Simulation summary

r²SCAN on HSE06 geometries gives Mn on Ga's site next to interstitial F in wurtzite GaN [P63mc] (charge +2, spin 1/2, about Cs symmetry, nucleus: Ga with 4 N at 1.93 to 1.99 Å, 3.19 Å from the atom with the most spin, mean of 2 alike) (remark: may be spin-contaminated; the isotropic part lacks core polarization; in a test radical the isotropic part was over 25% off the all-electron value) a ⁶⁹Ga isotropic hyperfine coupling of 51.2 MHz and an axial hyperfine coupling constant b of ⁶⁹Ga (with A∥ = a + 2b) of 4.25 MHz.

DD-PBE0 on HSE06 geometries predicts that the (Li_Ga–Vac_O) defect complex in β-gallium(III) oxide (charge +1, spin 1/2, on the Ga site with 4 O at a mean 1.84 Å and the O site with 3 Ga at a mean 1.91 Å, about C1 symmetry, nucleus: Ga with 6 O at 1.92 to 2.07 Å, 2.03 Å from the atom with the most spin) (remark: the isotropic part lacks core polarization) has a ⁶⁹Ga isotropic hyperfine coupling of -49.6 MHz and an axial hyperfine coupling constant b of ⁶⁹Ga (with A∥ = a + 2b) of -0.42 MHz.